When O2 Pb1 Sr1 (C2/c, no. 15) is calculated with HSE06 hybrid DFT, the calculated bandgap energy is 2.24 eV.